Computed values

Calculations on GaInPtYb (#62) with r2SCAN+U yield an energy of the trivalent state relative to the divalent state of 0.27 eV per ion and a volume reduction of the trivalent state relative to the divalent state of 4.9 %.